First-principles data

crystal & symmetry & system & method & remark & result \\
\hline
PbCoGeO4 & P63 & temperature: 300 & r²SCAN+U & without scattering by spins & lattice thermal conductivity in its best direction at 300 K by the Boltzmann equation in r2SCAN+U 0.95 W/(m K); mean lattice thermal conductivity with one isotope of each element at 300 K by the Boltzmann equation in r2SCAN+U 0.91 W/(m K); lattice thermal conductivity along a at 300 K by the Boltzmann equation in r2SCAN+U 0.95 W/(m K); lattice thermal conductivity along b at 300 K by the Boltzmann equation in r2SCAN+U 0.95 W/(m K); lattice thermal conductivity along c at 300 K by the Boltzmann equation in r2SCAN+U 0.83 W/(m K) \\
CeNI & P4/nmm & - & r²SCAN+rVV10 & - & energy of formation -1.8 eV/atom \\
Rb$_{4}$Cu$_{6}$O$_{5}$ & P31m & - & r²SCAN+U & - & net moment 0.0 μB/atom \\
Ti$_{7}$NbN$_{8}$ & Fm$\bar{3}$m & - & DFT-r2SCAN & - & logarithmic mean energy of the phonons that couple in r2SCAN 28.1 meV; London penetration depth without defects in r2SCAN 40 nm; coherence length without defects in r2SCAN 23 nm; spread of the superconducting gap over the Fermi surface in r2SCAN 37 %; product of λ and the phonons' mean square energy in r2SCAN 1304 meV² \\
BaScO$_{3}$ & Pm$\bar{3}$m & - & DFT-r2SCAN & - & volume 15 Å³/atom \\
ZnAl2SnP4 & I-4 & - & DFT-r2SCAN & - & net moment 0.0 μB/atom \\
BeCdSn2P4 & I-4 & - & DFT-r2SCAN & - & density 4.44 g/cm³; energy above competing phases 28 meV/atom; cohesive energy 3.33 eV/atom \\
BaScGe$_{2}$ & Cmcm & - & DFT-PBEsol & - & calculated band gap 0.0 eV \\
ZrNbAl6 & P4/mmm & (113) surface & DFT-r2SCAN & - & work function 4.0 eV \\
In$_{2}$MoO$_{6}$ & P321 & - & DFT-r2SCAN & - & net moment 0.0 μB/atom \\
TlBiTe$_{2}$ & R3m & - & DFT-r2SCAN & - & calculated least direct gap 0.83 eV \\
VOsSb3 & P-4c2 & - & DFT-r2SCAN & - & volume 20 Å³/atom \\